DFT results

Calcium at the silicon position (CaSi) in 3C-silicon carbide (space group F-43m, No. 216) (q = -1, 1 unpaired spin, defect density 1e20 cm⁻³, without phonon-carrier scattering) was studied in PBEsol (partly with r2SCAN force constants) + T-matrix and Boltzmann transport (remark: the same calculation in r2SCAN missed its lab check on dopants that give free carriers; leaves out scattering by the defect's spin or reorientation; may not be converged in the phonon mesh; from a small supercell, whose images affect the defect strongly; sensitive to a small gap between the defect's levels), where its LTC at 300 K with the defect modelled solely by its mass difference ΔM equals 407 W/m·K.
Ca on C's site in C (space group Fd-3m) (charge -1, 1 unpaired electron, no free-carrier scattering, 1e20 defects/cm³) was studied in HSE06 (partly with r2SCAN force constants) + T-matrix and Boltzmann transport (remark: the same calculation in r2SCAN missed its lab check on dopants that give free carriers; leaves out scattering by the defect's spin or reorientation; from a small supercell, whose images affect the defect strongly), where its LTC at 300 K with the defect modelled solely by its mass difference ΔM equals 910 W/m·K and its phonon thermal conductivity at 300 K with defect-induced force-constant changes but no mass difference equals 588 W/m·K.
Silicon at the aluminum position (SiAl) in w-aluminum nitride (defects of charge +1, no scattering by free electrons or holes, mean over crystal directions) was studied in r2SCAN + T-matrix and Boltzmann transport (remark: this method missed its lab check on dopants that give free carriers; the defect's scattering is probably a little low), where its 300 K lattice thermal conductivity at a defect density of 1E17 cm-3 equals 344 W/m·K, its lattice thermal conductivity at 300 K for a defect concentration of 1 × 10¹⁸ cm⁻³ equals 344 W/m·K, its phonon thermal conductivity at 300 K and a defect density of 1 × 10¹⁹ cm⁻³ equals 340 W/m·K, its phononic thermal conductivity at 300 K with 1 × 10²⁰ defects per cubic centimeter equals 308 W/m·K and its κ_lat(300 K) at a defect concentration of 1×10²¹ cm⁻³ equals 197 W/m·K.
Silicon at the gallium position (SiGa) in ZnInGaO4 (indium gallium zinc oxide) (space group R3m, No. 160) (orientationally averaged, ordered configuration, 1×10²⁰ cm⁻³ defects in the +1 charge state, without scattering by free carriers) was studied in HSE06 (partly with r2SCAN force constants) + T-matrix and Boltzmann transport (remark: the same calculation in r2SCAN missed its lab check on dopants that give free carriers; the real, disordered material conducts heat much less well), where its LTC at 300 K with the defect modelled solely by its mass difference ΔM equals 24.9 W/m·K.
Within HSE06 (partly with r2SCAN force constants) + T-matrix and Boltzmann transport, iridium on a lattice site (IrSi) in diamond cubic silicon (charge +1, defect conc. 1E20 cm-3, w/o free-carrier scattering) (remark: the same calculation in r2SCAN missed its lab check on dopants that give free carriers; from a small supercell, whose images affect the defect strongly) is found to have a κ_lat at 300 K with boundary scattering (L = 20 nm) of 13.4 W/m·K, a κ_lat at 300 K with boundary scattering (L = 100 nm) of 25.1 W/m·K and a κ_lat at 300 K with boundary scattering (L = 1000 nm) of 35.6 W/m·K.
Within HSE06 (partly with r2SCAN force constants) + T-matrix and Boltzmann transport, Fe on Si's site in β-Si3N4 (space group P63/m) (charge -2, 4 unpaired electrons, no free-carrier scattering, 1e20 defects/cm³, averaged over directions) (remark: the same calculation in r2SCAN missed its lab check on dopants that give free carriers; the defect's scattering is probably a little low; leaves out scattering by the defect's spin or reorientation; may not be converged in the phonon mesh; this method makes the pure crystal's conductivity far too high) is found to have a κ_lat at 300 K with boundary scattering (L = 20 nm) of 16.1 W/m·K, a κ_lat at 300 K with boundary scattering (L = 100 nm) of 27.6 W/m·K and a κ_lat at 300 K with boundary scattering (L = 1000 nm) of 43.5 W/m·K.